rev-vdW-DF2 gives ordered Hf0.5Zr0.5O2 (P-4m2) ((001) in-plane biaxial strain of -1.2%) an electron band mass of 0.92 mₑ.

r²SCAN gives aluminum diboride (P6/mmm) (uniaxially strained by +1% along [11-20]) a DOS within ~0.2 eV of EF of 0.116 states/eV per atom, an elastic strain energy of 1.559 meV/atom and a uniaxial normal stress (compression negative) of 5.725 GPa.

PBEsol gives Mg3Ag2P2Te (P4/mmm) a cell volume per atom of 19.5 A^3/atom.

r²SCAN predicts that KMg4PAs2 (P4/mmm) has a lowest zone-center optical phonon frequency (negative if imaginary) of 44.45 cm⁻¹.

LDA gives Rb2K2CdBi2 (R-3m) (+2% equibiaxial strain in (10-10), other strain components zero) a computed Eg (direct) of 0.278 eV.

r²SCAN predicts that In6GaN7 (R3) (uniaxially strained by +2.4% along [1-100]) has a c of 8.508 Å, a mass per unit volume of 6.727 g/cm^3, a mean nearest-neighbour (NN) spacing of 2.094 Å, a minimum first-shell coordination distance d_min of Ga of 1.974 Å, a distance from gallium to the furthest atom in its first coordination sphere of 1.991 Å and an average transverse strain of -0.746 %.

HSE06 predicts that MAX-phase Ta2GaC has a computed electronic band gap of 0.00 eV.

r²SCAN gives cubic SrTiO3 (Pm-3m) (+1.5% shear strain between [001] and [110]) a median optical excitation energy of 6.210 eV, an elastic strain energy of 1.017 meV/atom and a shearing stress (τ) of 1.825 GPa.

r²SCAN gives Pb3P2Se6 (P-3) (+1% uniaxial strain along [1-100]) a hole effective mass (harmonic mean over directions) of 0.322 mₑ, an elastic strain energy of 0.197 meV/atom and a uniaxial normal stress (compression negative) of 0.238 GPa.

PBEsol gives LiZrRhGe (F-43m) an elastic stiffness coefficient c44 of 99.82 GPa, a Poisson's ratio (Voigt–Reuss–Hill average) of 0.293, an isotropic aggregate VP of 5.624 km/s, a polycrystalline shear wave velocity of 3.041 km/s and a ΘD (elastic) of 411.9 K.

r²SCAN+rVV10 gives FeNb2TeS5 (Cm) a cell volume per atom of 20.6 A^3/atom.

HSE06 gives YTiZrIr2 (I-4m2) (remark: without LO-TO splitting) an ω_max(Γ) of 278 cm⁻¹.